Simulation summary

compound & space group & system & method & result \\
\hline
Na$_5$Mn$_2$AlF$_{12}$ (101) surface & P$\bar{1}$, no. 2 & - & r2SCAN+U & surface energy 0.54 J m⁻² \\
AlS & P2/m & - & DFT (r2SCAN) & enthalpy of formation -0.99 eV per atom \\
NbAsO$_5$ & P$\bar{1}$, no. 2 & temperature: 300 & Boltzmann equation in PET-MAD, on a structure that the potential relaxed and DFT didn't & directionally averaged lattice contribution to the thermal conductivity at 300 K (MLFF + BTE) 14.09 W/mK; κ$_L$ along the highest-κ$_L$ direction (BTE, MLIP, 300 K) 18.55 W/mK; lattice contribution to the thermal conductivity at 300 K, minimized over direction (Boltzmann equation, ML interatomic potential) 10.87 W/mK; ratio of maximum to minimum directional lattice thermal conductivity at 300 K from the Boltzmann transport equation with a machine learning interatomic potential 1.71; isotropic average of κ$_l$ at 300 K in the absence of isotopic disorder (MLFF-based Boltzmann transport calculation) 14.10 W/mK; phonon ⟨Γ/ω⟩ at 300 K (MLIP, BTE) 1.10 % \\
Na$_3$Co$_4$As$_4$ & I$\bar{4}$3m, no. 217 & - & DFT (r2SCAN) & magnetic moment per atom 0.00 μ_B/atom \\